DFT results

[PBEsol] BaPdP (space group P63/mmc, no. 194), on the lattice of BaCuP: ρ(300 K) = 34 μΩ·cm
[LDA] LiCuSc2S4 (space group I-42m, no. 121): isotropic shear modulus μ (Hill approximation) = 11.67 GPa, E_Hill = 32.89 GPa, elastic constant C11 = 73.81 GPa, elastic constant C12 = 59.75 GPa, elastic constant C13 = 53.97 GPa